DFT results

- HfRhPb (Pnma), +1.5% [100] uniaxial strain: r2SCAN lattice constant a 7.051 Å, lattice constant b 4.250 Å, lattice constant c 8.146 Å, density 13.29 g/cm³, mean distance to the nearest neighbour 2.747 Å, shortest distance from Hf to its first shell of neighbours 2.720 Å